Calculated properties

We ran r²SCAN on the (210) surface plane of orthorhombic TiGe (Pnma) and found that its γ_surf is 1.1 J/m2. When the (103) surface plane of tetragonal CdGa2SnAs4 (I-42m) is calculated with HSE06, as a correction to r2SCAN+rVV10, the ionisation energy calculated with HSE06 is 4.92 eV and the HSE06 electron affinity of the most stable surface is 4.13 eV. We ran r²SCAN on beta1-trinickel silicide and found that its G is 117 GPa and its Young's modulus is 303 GPa. Experiment gives it a Young's modulus of 139.3 GPa. When tetragonal KGaGe (P4/nmm) is calculated with r2SCAN+rVV10, the net magnetic moment μ is 0.0 μ_B/atom. We ran GGA-PBEsol on tetragonal BaZr2Ru3 (P4/mmm) and found that its formation enthalpy is -0.2 eV per atom. We ran r2SCAN+rVV10 on rhombohedral CaAgCl3 (R3c) and found that its ρ_calc is 3.35 g/cm^3, its ΔE vs. competing phases is 25 meV atom⁻¹ and its atomisation energy per atom is 3.79 eV per atom. We ran r²SCAN on orthorhombic BiFeCl4 (Pban) and found that its formation enthalpy is -1.0 eV per atom. We ran r²SCAN on monoclinic Ga2Si2O7 (C2/m) and found that its net magnetic moment μ is 0.0 μ_B/atom. We ran r²SCAN on Re16Al16Si15As (P4mm) and found that its net magnetic moment μ is 0.0 μ_B/atom. We ran r²SCAN on D022 NbPd3 (I4/mmm) and found that its incompressibility is 217 GPa. We ran r2SCAN+U on rhombohedral ferrous orthosilicate (R-3) and found that its ρ_calc is 3.69 g/cm^3 and its ΔE vs. competing phases is 29 meV atom⁻¹. When Fe2SiO4 (olivine, Pnma) is measured, the density is 4.393 g/cm³. We ran r2SCAN+U on triclinic Tm2V2O7 (P-1) and found that its ρ_calc is 5.95 g/cm^3 and its ΔE vs. competing phases is 69 meV atom⁻¹. We ran r²SCAN on the (10-1) surface plane of monoclinic RhSnBr5 (P21) and found that its valence band maximum below the vacuum level is 6.7 eV. When orthorhombic TlO(OH) (Cmc21) is calculated with HSE, the calculated smallest direct band-gap energy Eg,dir is 1.84 eV. We ran r²SCAN on monoclinic lanthanum orthotantalate (P2/c) and found that its ρ_calc is 7.69 g/cm^3, its ΔE vs. competing phases is -51 meV atom⁻¹ and its atomisation energy per atom is 7.39 eV per atom. When monoclinic BaSr2As2S6 (Cc) (spin-unpolarized) is calculated with optB86b-vdW, the calculated bandgap is 2.2 eV. We ran HSE on GaZrNbO6 (P321) and found that its calculated bandgap is 4.7 eV. We ran r2SCAN+rVV10 on rhombohedral Li4BaSb2 (R-3m) and found that its incompressibility is 31 GPa. When the (010) surface plane of monoclinic AgCuSiSe3 (Cc) (slab: large) is calculated with the study of adsorption in HSE06+D4 (starting from r2SCAN's structures), the HSE06-D4 adsorption energy of CO is -0.57 eV. We ran r²SCAN on the (010) surface of MoGeSi (Cmcm) (remark: on (010), next to Ge and Si) and found that its dissociative adsorption barrier of gas-phase H2 (r2SCAN) is 0.57 eV, its r²SCAN transition state energy for dissociative chemisorption of H2 is 0.57 eV and its r2SCAN energy of H2 fragments coadsorbed on neighboring sites is -0.57 eV. When La2Ti3O9 (Cm) (ion: Cu, by: interstitial, directions: 1) is calculated with r2SCAN (on a learned potential's structures, which DFT didn't relax again where its forces were small, with any size correction from that potential's own relaxations) (remark: here with no correction for the supercell's size), the diffusion barrier of interstitial copper along the most favourable path is 4.47 eV. We ran r²SCAN on monoclinic Ti9O17 (Cm) and found that its G is 70 GPa and its Young's modulus is 187 GPa. We ran r²SCAN on orthorhombic BiCu3S3 (P212121) and found that its ρ_calc is 6.14 g/cm^3, its ΔE vs. competing phases is 11 meV atom⁻¹ and its atomisation energy per atom is 3.54 eV per atom. Measurements on it find a density of 6.19 g/cm³ (wittichenite, synthetic). When tetragonal trisodium niobate (P4122) is calculated with r²SCAN, the formation enthalpy is -2.4 eV per atom. We ran r2SCAN+rVV10 on the (100) surface plane of orthorhombic CsZr4N5 (Cmmm) and found that its γ_surf is 1.2 J/m2. We ran r2SCAN+rVV10 on monoclinic Be4PoSe3 (Pm) and found that its calculated bandgap is 1.6 eV. When Sr2CuNi2V3O12 (C2/c) is calculated with r2SCAN+U, the incompressibility is 103 GPa. We ran r²SCAN on rhombohedral La2Pd12Au5 (R-3m) and found that its mean atomic volume is 18 Å3/atom. We ran r²SCAN on the (10-10) surface plane of trigonal Ba2SrMgSi2O8 (P-3m1) (remark: perhaps lowered by a distortion) and found that its γ_surf is 0.9 J/m2. We ran r2SCAN+U on orthorhombic NaMn2FeO6 (Pnma) and found that its mean atomic volume is 10 Å3/atom. We ran r²SCAN on CoV3N4 (P63/mmc) (remark: the magnetic order is undecided) and found that its largest local moment is 1.88 Bohr magnetons, its net magnetization is 0.34 T, its magnitude of the spin polarisation of the Fermi-level density of states is 45 % and its lowest energy among non-FM spin configurations, referenced to FM is 2 meV per magnetic atom. We ran r2SCAN+rVV10 on monoclinic palladium disulfide (P21/c) and found that its G is 25 GPa and its Young's modulus is 63 GPa.